Q: What does LC-ωPBE-D3(BJ)/SMD//B3LYP-D4 give for the aqueous cleavage of the Si-O bond of SiH2(SiH3)-OH (a cluster model of silicon) by water (helped by H3PO4) (plus 3 explicit H2O, etchant conc. 1 M, proceeding associatively) (remark: this method missed its lab check; in ωB97M-V/SMD it lies below a neighboring minimum, so is no barrier from that side)?
A: The relative Gibbs energy of TS1 (Si-O bond forming and H transfer, 25 °C, separated reactants taken as zero) is 51.0 kJ mol⁻¹.

Task: estimate the PBE0-D3(BJ)/SMD//B3LYP-D4 result for the aqueous cleavage of the Si-H bond of Si(OSiH3)3-H (a cluster model of silicon's native oxide) by water (helped by ethylenediamine) (plus 3 explicit H2O, etchant conc. 1 M, proceeding associatively) (remark: this method missed its lab check).
Answer: relative Gibbs energy of TS1 (Si-O bond forming and H transfer, 25 °C, separated reactants taken as zero) 58.8 kJ mol⁻¹, free energy of the adduct intermediate relative to the isolated reactants at 25 °C 22.6 kJ mol⁻¹ and G(TS2) − G(separated reactants) for Si–H cleavage with 2 H transfers at 25 °C 51.6 kJ mol⁻¹

Q: What does ωB97M-V/C-PCM//B3LYP-D4 give for the aqueous cleavage of the Sn-O bond of Sn(OH)3-OGa(OH)2(H2O) (a cluster model of an oxide of In, Ga, Zn or Sn, such as IGZO or ITO) by H2O2 (keeping its O-O bond) (3 extra explicit H2O, [etchant] = 1 M, incoming ligand coordinates to the metal first) (remark: this method missed its lab check; includes the metal's uptake of water; the metal may hold too few waters; forms with a further bridge, which can be much lower, were left out)?
A: The relative Gibbs energy of TS1 (Sn-O formation, 25 °C, separated reactants taken as zero) is -51.8 kJ mol⁻¹, the G<sub>rel</sub> of the 1st intermediate (intact bond, new metal-bound group other than H2O, T = 25 °C, referenced to separated reactants) is -74.2 kJ mol⁻¹ and the relative Gibbs energy of TS2 (hydrogen transfer, 25 °C, separated reactants as zero) is -67.7 kJ mol⁻¹.

Task: estimate the LC-ωPBE-D3(BJ)/SMD//B3LYP-D4 result for the wet-etch step in which HCl in water breaks the Al-N bond of the AlN cluster model AlCl2(H2O)-NHAl(OH)2(H2O) (3 extra explicit H2O, [preassociated etchant] = 1 M, via initial coordination of the entering group to the metal) (remark: this method missed its lab check; includes the metal's uptake of water; the metal may hold too few waters; forms with a further bridge, which can be much lower, were left out).
Answer: relative Gibbs energy of TS1 (Al-Cl formation, 25 °C, separated reactants taken as zero) -7.2 kJ mol⁻¹, Gibbs energy with respect to the infinitely separated reactants of the intermediate with the bond intact and a new group other than water coordinated to the metal at 25 °C -16.6 kJ mol⁻¹, free energy of the second transition state (Al–N bond breaking) relative to the isolated reactants at 25 °C 42.9 kJ mol⁻¹ and relative free energy of the product complex (PC) at 25 °C, with the sum of the isolated reactants set to zero -70.7 kJ mol⁻¹

Task: estimate the r2SCAN-D4/SMD//B3LYP-D4 result for oxidation of Si(SiH<sub>3</sub>)<sub>2</sub>(OH)-H at its Si-H bond by CH3C(O)OOH with added HF in aqueous solution (cluster model of Si) (1 mol dm⁻³ preassociated etchant, 3 further water molecules treated explicitly, oxidation in more than one elementary step) (remark: this method missed its lab check; in ωB97M-V/SMD it lies below a neighboring minimum, so is no barrier from that side).
Answer: relative Gibbs energy of TS1 (Si-O bond forming and H transfer, 25 °C, separated reactants taken as zero) 51.0 kJ mol⁻¹

Task: estimate the ωB97M-V/SMD//B3LYP-D4 result for aqueous hydrolysis of the Si-O bond joining SiF<sub>3</sub> and OSi(CH<sub>3</sub>)<sub>3</sub> in a silylated-oxide or low-k-film cluster model, with water as the only reagent (in neat water with 3 additional explicit waters, associative route) (remark: this method missed its lab check; no saddle was found, so a constrained structure stands in for it).
Answer: relative Gibbs energy of TS1 (Si-O formation, 25 °C, separated reactants taken as zero) 30.6 kJ mol⁻¹

Q: What does PBE0-D3(BJ)/SMD//B3LYP-D4 give for hydrolysis of the silicon-oxygen (Si-O) bond of the SiO<sub>2</sub> model cluster SiF<sub>3</sub>-OSiH<sub>3</sub> in water, promoted by ethanoic acid (plus 3 explicit H2O, etchant conc. 1 M, proceeding associatively) (remark: this method missed its lab check; no saddle was found, so a constrained structure stands in for it)?
A: The relative Gibbs energy of TS1 (Si-O formation, 25 °C, separated reactants taken as zero) is 29.4 kJ mol⁻¹.

Q: What does r2SCAN-D4/SMD//B3LYP-D4 give for the aqueous oxidation of the SiF<sub>2</sub>-Si back bond at an edge site of an H-capped Si10 cluster modelling silicon (100), by H<sub>2</sub>O<sub>2</sub> with HCl (1 mol dm⁻³ preassociated etchant, 3 further water molecules treated explicitly, oxidation in more than one elementary step) (remark: this method missed its lab check; in ωB97M-V/SMD it lies below a neighboring minimum, so is no barrier from that side)?
A: The relative Gibbs energy of TS1 (Si-O bond forming and H transfer, 25 °C, separated reactants taken as zero) is 47.1 kJ mol⁻¹.

Q: What does ωB97M-V/SMD//B3LYP-D4 give for the aqueous cleavage of the Si-O bond of Si(OH)3-OH by water (helped by H2PO4⁻) (plus 3 explicit H2O, etchant conc. 1 M, proceeding associatively) (remark: this method missed its lab check; in ωB97M-V/SMD it lies below a neighboring minimum, so is no barrier from that side)?
A: The relative Gibbs energy of TS1 (Si-O bond forming and H transfer, 25 °C, separated reactants taken as zero) is 57.0 kJ mol⁻¹.

Q: What does ωB97M-V/SMD//B3LYP-D4 give for Si-C bond rupture in the SiF<sub>3</sub>-C<sub>6</sub>H<sub>5</sub> model cluster by OH⁻(aq), representing a pristine or plasma-processed low-k film (plus 3 explicit H2O, etchant conc. 1 M, proceeding associatively) (remark: this method missed its lab check; no saddle was found, so a constrained structure stands in for it)?
A: The relative Gibbs energy of TS1 (Si-O bond forming and H transfer, 25 °C, separated reactants taken as zero) is 31.9 kJ mol⁻¹.

Q: What does ωB97M-V/SMD//B3LYP-D4 give for hydrolysis of the Si–N bond in the silicon nitride cluster model SiF<sub>3</sub>-NHSiH<sub>3</sub> by water in aqueous solution (in neat water with 6 additional explicit waters, associative route) (remark: this method missed its lab check; in ωB97M-V/SMD it lies below a neighboring minimum, so is no barrier from that side; the vibrations don't confirm a saddle)?
A: The relative Gibbs energy of TS1 (Si-O bond forming and H transfer, 25 °C, separated reactants taken as zero) is 25.3 kJ mol⁻¹.

Q: What does r2SCAN-D4/SMD//B3LYP-D4 give for the reaction of aqueous OH⁻ with Si(SiH<sub>3</sub>)<sub>3</sub>-Cl (a cluster model of Si after halogen etching) that breaks the Si-Cl bond (plus 4 explicit H2O, etchant conc. 1 M, proceeding associatively) (remark: this method missed its lab check; no saddle was found, so a constrained structure stands in for it)?
A: The relative Gibbs energy of TS1 (Si-O formation, 25 °C, separated reactants taken as zero) is 31.1 kJ mol⁻¹.

Task: estimate the LC-ωPBE-D3(BJ)/SMD//B3LYP-D4 result for the H<sub>3</sub>PO<sub>4</sub>-facilitated reaction of water with Si(SiH<sub>3</sub>)<sub>3</sub>-SiH<sub>3</sub> (a silicon cluster model) that breaks the Si–Si bond in aqueous solution (plus 3 explicit H2O, etchant conc. 1 M, proceeding associatively) (remark: this method missed its lab check; in ωB97M-V/SMD it lies below a neighboring minimum, so is no barrier from that side).
Answer: G(TS1) − ΣG(isolated reactants) at 25 °C (Si–O bond formation and 2 H transfers) 151.7 kJ mol⁻¹ and Gibbs free energy change at 25 °C from the separated reactants to the third transition state (2 H transfers) 167.1 kJ mol⁻¹

Task: estimate the LC-ωPBE-D3(BJ)/SMD//B3LYP-D4 result for OH⁻-mediated Si–O bond scission in the SiO<sub>2</sub> model cluster Si(OSiH<sub>3</sub>)F<sub>2</sub>-OSiH<sub>3</sub> in water (+1 explicit H2O, [etchant] = 1 M, associative route) (remark: this method missed its lab check; in ωB97M-V/SMD it lies below a neighboring minimum, so is no barrier from that side; with so few waters the separated reactants lie too high, so the etchant seems too reactive).
Answer: relative Gibbs energy of TS1 (Si-O bond forming and H transfer, 25 °C, separated reactants taken as zero) 27.3 kJ mol⁻¹

Task: estimate the LC-ωPBE-D3(BJ)/SMD//B3LYP-D4 result for the wet chemical oxidation of the Ge-Si bond in SiGe (cluster model Ge(SiH<sub>3</sub>)(OH)<sub>2</sub>-SiH<sub>3</sub>) by HO<sub>2</sub>⁻ in water (multistep oxidation pathway, [etchant] = 1 M, without additional explicit water) (remark: this method missed its lab check; with so few waters the separated reactants lie too high, so the etchant seems too reactive).
Answer: relative Gibbs energy of TS1 (Si-O formation, 25 °C, separated reactants taken as zero) 5.7 kJ mol⁻¹

Task: estimate the ωB97M-V/SMD//B3LYP-D4 result for the splitting of the Si–Br bond in Si(SiH<sub>3</sub>)<sub>3</sub>–Br (a cluster mimicking Si after halogen-based etching) on reaction with HF under aqueous conditions (plus 4 explicit H2O, etchant conc. 1 M, proceeding associatively) (remark: this method missed its lab check; no saddle was found, so a constrained structure stands in for it; in ωB97M-V/SMD it lies below a neighboring minimum, so is no barrier from that side).
Answer: relative Gibbs energy of TS1 (Si-F bond forming and H transfer, 25 °C, separated reactants taken as zero) 29.5 kJ mol⁻¹

Q: What does ωB97M-V/C-PCM//B3LYP-D4 give for the aqueous cleavage of the Ge-Ge bond of Ge(OH)-Ge at a corner of a ten-atom cage cut from germanium and capped with H, as on a (111) face (a cluster model of germanium) by F⁻ (3 more waters included explicitly, 1 mol dm⁻³ etchant, proceeds directly with no adduct) (remark: this method missed its lab check; no saddle was found, so a constrained structure stands in for it)?
A: The TS1 Gibbs energy minus the sum of the isolated reactant Gibbs energies (Ge-F formation, Ge-Ge scission, T = 25 °C) is 94.0 kJ mol⁻¹.

Task: estimate the ωB97M-V/SMD//B3LYP-D4 result for the cleavage of the Ge–Ge bond in the Ge cluster model GeH(OH)<sub>2</sub>-GeH<sub>3</sub> by aqueous NH<sub>2</sub>O⁻ (plus 3 explicit H2O, etchant conc. 1 M, proceeding associatively) (remark: this method missed its lab check; no saddle was found, so a constrained structure stands in for it).
Answer: relative Gibbs energy of TS1 (Ge-O formation, 25 °C, separated reactants taken as zero) 21.9 kJ mol⁻¹

Q: What does ωB97M-V/SMD//B3LYP-D4 give for the aqueous cleavage of the Ge-Ge bond of Ge(OGeH3)2(GeH3)-GeH3 (a cluster model of germanium under its native oxide) by F⁻ (3 more waters included explicitly, 1 mol dm⁻³ etchant, proceeds directly with no adduct) (remark: this method missed its lab check; no saddle was found, so a constrained structure stands in for it)?
A: The TS1 Gibbs energy minus the sum of the isolated reactant Gibbs energies (Ge-F formation, Ge-Ge scission, T = 25 °C) is 107.0 kJ mol⁻¹.

Task: estimate the ωB97M-V/C-PCM//B3LYP-D4 result for Cl⁻-induced Ti–O bond scission in the TiO<sub>2</sub> model cluster Ti(OH)<sub>3</sub>-OTi(OH)<sub>3</sub> in water (3 extra explicit H2O, [etchant] = 1 M, incoming ligand coordinates to the metal first) (remark: this method missed its lab check; includes the metal's uptake of water; the metal may hold too few waters; forms with a further bridge, which can be much lower, were left out).
Answer: relative Gibbs energy of TS1 (Ti-Cl formation, 25 °C, separated reactants taken as zero) 51.7 kJ mol⁻¹, Gibbs energy with respect to the infinitely separated reactants of the intermediate with the bond intact and a new group other than water coordinated to the metal at 25 °C 25.6 kJ mol⁻¹, free energy of the second transition state (Ti–O bond breaking) relative to the isolated reactants at 25 °C 51.6 kJ mol⁻¹ and relative free energy of the product complex (PC) at 25 °C, with the sum of the isolated reactants set to zero 37.4 kJ mol⁻¹

Task: estimate the LC-ωPBE-D3(BJ)/SMD//B3LYP-D4 result for Si-O bond breaking by H<sub>3</sub>PO<sub>4</sub>(aq) in SiO<sub>2</sub> modeled as a Si(OH)<sub>3</sub>-OSiH<sub>3</sub> cluster (plus 4 explicit H2O, etchant conc. 1 M, proceeding associatively) (remark: this method missed its lab check; in ωB97M-V/SMD it lies below a neighboring minimum, so is no barrier from that side).
Answer: relative Gibbs energy of TS1 (Si-O bond forming and H transfer, 25 °C, separated reactants taken as zero) 55.8 kJ mol⁻¹

Q: What does PBE0-D3(BJ)/SMD//B3LYP-D4 give for the aqueous cleavage of the Si-H bond of Si(SiH3)2F-H (a cluster model of silicon) by OH⁻ with N(CH3)4⁺ (3 further explicit waters, etchant at 1 mol/L, its parts already together, associative path) (remark: this method missed its lab check; no saddle was found, so a constrained structure stands in for it)?
A: The relative Gibbs energy of TS1 (Si-O bond forming and H transfer, 25 °C, separated reactants taken as zero) is 23.1 kJ mol⁻¹.

Task: estimate the LC-ωPBE-D3(BJ)/SMD//B3LYP-D4 result for the aqueous reaction of water with the SiO<sub>2</sub> model cluster SiF<sub>3</sub>-OSiH<sub>3</sub> that breaks the Si–O bond (in neat water with 2 additional explicit waters, associative route) (remark: this method missed its lab check; no saddle was found, so a constrained structure stands in for it).
Answer: relative Gibbs energy of TS1 (Si-O formation, 25 °C, separated reactants taken as zero) 24.7 kJ mol⁻¹

Q: What does r2SCAN-D4/SMD//B3LYP-D4 give for the aqueous-phase reaction of OH⁻ with Si(SiH<sub>3</sub>)F<sub>2</sub>-SiH<sub>3</sub> (Si cluster model) that breaks the Si-Si bond (plus 6 explicit H2O, etchant conc. 1 M, proceeding associatively) (remark: this method missed its lab check; in ωB97M-V/SMD it lies below a neighboring minimum, so is no barrier from that side)?
A: The relative Gibbs energy of TS1 (Si-O bond forming and H transfer, 25 °C, separated reactants taken as zero) is 18.6 kJ mol⁻¹.